Calculated properties

KBa4Bi3O (I4/mcm), at 300 K by r2SCAN+rVV10 → median mean free path of heat-carrying phonons 28 nm, κ-weighted median phonon speed 1.6 km/s, median lifetime of the phonons responsible for heat conduction 16 ps
L10 FePd by DFT (PBEsol) → majority-spin plasma energy 5.3 eV, majority-spin DOS at E_F 0.13 per eV per atom, EPC constant λ (majority spin) 0.068, spin-resolved λ_tr for the majority channel 0.063, ω_p for minority-spin electrons 3.7 eV, minority-spin electronic density of states N_↓(E_F) 0.48 per eV per atom
P-phase Cu₂MoS₄, at 300 K by r2SCAN+rVV10 → cubic-to-harmonic force ratio in percent at classical thermal displacements 17, four-phonon percentage of the total scattering rate of heat-carrying phonons 9, coherences' conductivity κ_C as a percentage of total lattice thermal conductivity 2
Co₂V₂O₇ (No. 14) by r2SCAN+U (remark: without LO-TO splitting) → top zone-centre optical mode 956 cm⁻¹
GaAlTeS (No. 156) by r2SCAN+rVV10 and r2SCAN → max. thickness-shear k² 1.1 %, thin-film piezo coefficient e31f (max.) 0.25 C/m², maximum energy harvesting figure of merit 0.67 GPa
Ba2CaAl2P4 (C2/m), at 600 K by r2SCAN+rVV10 → lattice thermal conductivity κ_L 1.9 W/m-K, κ_lat without phonon-isotope scattering 1.9 W/m-K, lattice contribution to the thermal conductivity with 100 nm grains 1.5 W/m-K, lattice thermal diffusivity α_L 1.2 mm²/s, volumetric specific heat at constant volume 1.63 MJ/(m³ K), C_v-weighted anharmonic phonon linewidth as % of frequency 2.9
Rb₂Pb(SeO₄)₂ (No. 166), holes by r2SCAN + SOC → S at carrier concentration 1e+18 cm⁻³ and T = 300 K 722 μV K⁻¹, S at carrier concentration 1e+19 cm⁻³ and T = 300 K 524 μV K⁻¹, S at carrier concentration 1e+20 cm⁻³ and T = 300 K 326 μV K⁻¹, S at carrier concentration 1e+21 cm⁻³ and T = 300 K 131 μV K⁻¹
Zr₃ZnC (No. 63) by r2SCAN meta-GGA → electron–phonon coupling constant λ 0.47, proportion of the total e-ph coupling strength λ carried by the three lowest-lying branches 35 %, superconducting T_c 0.87 K, anisotropic T_c 0.99 K, McMillan superconducting critical temperature 0.99 K, superconducting transition temperature from the Allen–Dynes formula 1.0 K